Computed values

We ran ωB97M-V//PBE0-D3(BJ) on the gas-phase reaction InH2I → InH2 + I (remark: not checked against measurements) and found that its enthalpy of bond dissociation at 298 K is 289.6 kJ mol⁻¹, its Gibbs energy change on reaction at 298 K and 1 bar is 254 kJ mol⁻¹, its Gibbs energy change on reaction at 500 K and 1 bar is 230 kJ mol⁻¹ and its Gibbs energy change on reaction at 700 K and 1 bar is 206 kJ mol⁻¹. When the gas-phase reaction MoO2I2 → MoOI2 + O is calculated with r2SCAN-D4//PBE0-D3(BJ) (remark: not checked against measurements), the enthalpy of bond dissociation at 298 K is 618.9 kJ mol⁻¹. When the gas-phase reaction Si(OMe)3(dmp) → Si(OMe)3 + dmp (dmp: 3-dimethylaminopropyl) is calculated with PBE0-D3(BJ) (remark: not checked against measurements), the enthalpy of bond dissociation at 298 K is 376.3 kJ mol⁻¹ and the molar reaction entropy Δ_rS_m at 298 K and 1 bar is 223 J/(mol K). We ran ωB97M(2)//PBE0-D3(BJ) on the gas-phase reaction AlH3(SMe2) → AlH3 + Me2S (remark: this method missed its lab check) and found that its enthalpy of bond dissociation at 298 K is 87.0 kJ mol⁻¹. We ran CCSD(T)//PBE0-D3(BJ) on the gas-phase reaction Ni(MeCp)(allyl) → Ni(MeCp) + allyl (remark: not checked against measurements; a large T1 diagnostic; the program warned about an electronic state) and found that its enthalpy of bond dissociation at 298 K is 367.8 kJ mol⁻¹. When the gas-phase reaction ScCl2(NiPr2) → ScCl2 + NiPr2 is calculated with r2SCAN-D4//PBE0-D3(BJ) (remark: not checked against measurements), the enthalpy of bond dissociation at 298 K is 367.1 kJ mol⁻¹. We ran CCSD(T)//PBE0-D3(BJ) on the gas-phase reaction InMe2(Me-amd) → InMe(Me-amd) + Me (Me-amd: N,N'-dimethylacetamidinato) (remark: not checked against measurements) and found that its enthalpy of bond dissociation at 298 K is 273.1 kJ mol⁻¹. We ran PBE0-D3(BJ) on the gas-phase reaction GaMe2(iPr) → GaMe2 + iPr (remark: not checked against measurements) and found that its enthalpy of bond dissociation at 298 K is 262.1 kJ mol⁻¹ and its molar reaction entropy Δ_rS_m at 298 K and 1 bar is 175 J/(mol K). When the gas-phase reaction SeMe(OtBu) → SeMe + OtBu is calculated with ωB97M-V//PBE0-D3(BJ) (remark: not checked against measurements), the enthalpy of bond dissociation at 298 K is 221.2 kJ mol⁻¹, the Gibbs energy change on reaction at 298 K and 1 bar is 171 kJ mol⁻¹, the Gibbs energy change on reaction at 500 K and 1 bar is 136 kJ mol⁻¹ and the Gibbs energy change on reaction at 700 K and 1 bar is 101 kJ mol⁻¹. We ran CCSD(T)//PBE0-D3(BJ) on the gas-phase reaction Ga(allyl)Me2 → GaMe2 + allyl (remark: not checked against measurements; the program warned about an electronic state) and found that its enthalpy of bond dissociation at 298 K is 259.3 kJ mol⁻¹. When the gas-phase reaction AlMe → Al + Me is calculated with ωB97M(2)//PBE0-D3(BJ) (remark: not checked against measurements), the enthalpy of bond dissociation at 298 K is 304.6 kJ mol⁻¹. When the gas-phase reaction SiMe(NMe2)3 → Si(NMe2)3 + Me is calculated with r2SCAN-D4//PBE0-D3(BJ), the enthalpy of bond dissociation at 298 K is 351.6 kJ mol⁻¹. We ran ωB97M-V//PBE0-D3(BJ) on the gas-phase reaction Ga(OSiMe3)3 → Ga(OSiMe3)2 + OSiMe3 (remark: not checked against measurements) and found that its enthalpy of bond dissociation at 298 K is 445.8 kJ mol⁻¹, its Gibbs energy change on reaction at 298 K and 1 bar is 382 kJ mol⁻¹, its Gibbs energy change on reaction at 500 K and 1 bar is 336 kJ mol⁻¹ and its Gibbs energy change on reaction at 700 K and 1 bar is 291 kJ mol⁻¹. We ran ωB97M-V//PBE0-D3(BJ) on the gas-phase reaction ReCp(C2Me2)(CO)2 → ReCp(C2Me2)(CO) + CO (C2Me2: 2-butyne) (remark: not checked against measurements) and found that its enthalpy of bond dissociation at 298 K is 130.5 kJ mol⁻¹, its Gibbs energy change on reaction at 298 K and 1 bar is 78 kJ mol⁻¹, its Gibbs energy change on reaction at 500 K and 1 bar is 42 kJ mol⁻¹ and its Gibbs energy change on reaction at 700 K and 1 bar is 8 kJ mol⁻¹. When the gas-phase reaction Ga(acnac)3 → Ga(acnac)2 + acnac (acnac: 4-methylamino-3-penten-2-onato) is calculated with ωB97M(2)//PBE0-D3(BJ) (remark: not checked against measurements; the program warned about an electronic state), the enthalpy of bond dissociation at 298 K is 408.4 kJ mol⁻¹. We ran ωB97M-V//PBE0-D3(BJ) on the gas-phase reaction Ti(OMe)4(PMe3) → Ti(OMe)4 + PMe3 (remark: not checked against measurements) and found that its enthalpy of bond dissociation at 298 K is 34.1 kJ mol⁻¹, its Gibbs energy change on reaction at 298 K and 1 bar is -16 kJ mol⁻¹, its Gibbs energy change on reaction at 500 K and 1 bar is -49 kJ mol⁻¹ and its Gibbs energy change on reaction at 700 K and 1 bar is -82 kJ mol⁻¹. When the gas-phase reaction Hf(OMe)4(NH3) → Hf(OMe)4 + NH3 is calculated with PBE0-D3(BJ) (remark: not checked against measurements), the enthalpy of bond dissociation at 298 K is 55.9 kJ mol⁻¹ and the molar reaction entropy Δ_rS_m at 298 K and 1 bar is 126 J/(mol K). When the gas-phase reaction ZrCl3(NSi2H6) → ZrCl3 + NSi2H6 (NSi2H6: disilylamido) is calculated with CCSD(T)//PBE0-D3(BJ) (remark: not checked against measurements), the enthalpy of bond dissociation at 298 K is 459.4 kJ mol⁻¹. We ran CCSD(T)//PBE0-D3(BJ) on the gas-phase reaction Hf(NMe2)3(acac) → Hf(NMe2)3 + acac (acac: acetylacetonato) (remark: not checked against measurements) and found that its enthalpy of bond dissociation at 298 K is 536.5 kJ mol⁻¹. We ran ωB97M-V//PBE0-D3(BJ) on the gas-phase reaction GeCl2(PH3) → GeCl2 + PH3 (remark: not checked against measurements) and found that its enthalpy of bond dissociation at 298 K is 35.1 kJ mol⁻¹, its Gibbs energy change on reaction at 298 K and 1 bar is -4 kJ mol⁻¹, its Gibbs energy change on reaction at 500 K and 1 bar is -32 kJ mol⁻¹ and its Gibbs energy change on reaction at 700 K and 1 bar is -59 kJ mol⁻¹. We ran ωB97M-V//PBE0-D3(BJ) on the gas-phase reaction WF3(OH)3 → WF2(OH)3 + F and found that its enthalpy of bond dissociation at 298 K is 446.1 kJ mol⁻¹, its Gibbs energy change on reaction at 298 K and 1 bar is 400 kJ mol⁻¹, its Gibbs energy change on reaction at 500 K and 1 bar is 369 kJ mol⁻¹ and its Gibbs energy change on reaction at 700 K and 1 bar is 339 kJ mol⁻¹. When the gas-phase reaction ZrI2 → ZrI + I is calculated with ωB97M(2)//PBE0-D3(BJ) (remark: not checked against measurements; a ground state's spin is unsure; spin-orbit coupling is treated only roughly), the enthalpy of bond dissociation at 298 K is 386.0 kJ mol⁻¹. When the gas-phase reaction MnCp(CO)2(NCMe) → MnCp(CO)2 + MeCN (NCMe: acetonitrile) is calculated with CCSD(T)//PBE0-D3(BJ) (remark: a ground state's spin is unsure), the enthalpy of bond dissociation at 298 K is 141.6 kJ mol⁻¹. We ran ωB97M(2)//PBE0-D3(BJ) on the gas-phase reaction Cr(acac)3 → Cr(acac)2 + acac (acac: acetylacetonato) (remark: not checked against measurements) and found that its enthalpy of bond dissociation at 298 K is 333.1 kJ mol⁻¹. When the gas-phase reaction Hf(OMe)4(NMe3) → Hf(OMe)4 + NMe3 is calculated with PBE0-D3(BJ) (remark: not checked against measurements), the enthalpy of bond dissociation at 298 K is 67.7 kJ mol⁻¹ and the molar reaction entropy Δ_rS_m at 298 K and 1 bar is 168 J/(mol K). We ran ωB97M-V//PBE0-D3(BJ) on the gas-phase reaction InH2(hmds) → InH2 + hmds (hmds: bis(trimethylsilyl)amido) (remark: not checked against measurements) and found that its enthalpy of bond dissociation at 298 K is 346.0 kJ mol⁻¹, its Gibbs energy change on reaction at 298 K and 1 bar is 291 kJ mol⁻¹, its Gibbs energy change on reaction at 500 K and 1 bar is 253 kJ mol⁻¹ and its Gibbs energy change on reaction at 700 K and 1 bar is 217 kJ mol⁻¹. We ran PBE0-D3(BJ) on the gas-phase reaction TeHCl → TeH + Cl (remark: spin-orbit coupling is treated only roughly) and found that its enthalpy of bond dissociation at 298 K is 249.0 kJ mol⁻¹ and its molar reaction entropy Δ_rS_m at 298 K and 1 bar is 105 J/(mol K). We ran r2SCAN-D4//PBE0-D3(BJ) on the gas-phase reaction Ru(CO)4(py) → Ru(CO)3(py) + CO (py: pyridine) (remark: this method missed its lab check) and found that its enthalpy of bond dissociation at 298 K is 128.8 kJ mol⁻¹. When the gas-phase reaction Ta(OH)3 → Ta(OH)2 + OH is calculated with PBE0-D3(BJ) (remark: not checked against measurements; a ground state's spin is unsure), the enthalpy of bond dissociation at 298 K is 505.3 kJ mol⁻¹ and the molar reaction entropy Δ_rS_m at 298 K and 1 bar is 136 J/(mol K). We ran PBE0-D3(BJ) on the gas-phase reaction ScCl2(OH) → ScCl2 + OH (remark: not checked against measurements) and found that its enthalpy of bond dissociation at 298 K is 519.4 kJ mol⁻¹ and its molar reaction entropy Δ_rS_m at 298 K and 1 bar is 140 J/(mol K). We ran ωB97M(2)//PBE0-D3(BJ) on the gas-phase reaction GaH2(NHtBu) → GaH2 + NHtBu (remark: not checked against measurements) and found that its enthalpy of bond dissociation at 298 K is 374.5 kJ mol⁻¹. When the gas-phase reaction GaMe2(OMe) → GaMe(OMe) + Me is calculated with PBE0-D3(BJ) (remark: not checked against measurements), the enthalpy of bond dissociation at 298 K is 303.8 kJ mol⁻¹ and the molar reaction entropy Δ_rS_m at 298 K and 1 bar is 157 J/(mol K).